DFT results

r2SCAN+U run on BaMo₂(PO₄)₃ in Cc finished: lowest optical vibration = 5 cm⁻¹
r2SCAN run on Sc₂Au₃Ga₅ in Ibam finished: lowest optical vibration = 10 cm⁻¹, highest vibration at Γ, without the longitudinal shift = 266 cm⁻¹, frequency of Sc in step with its own copies = 125.2 cm⁻¹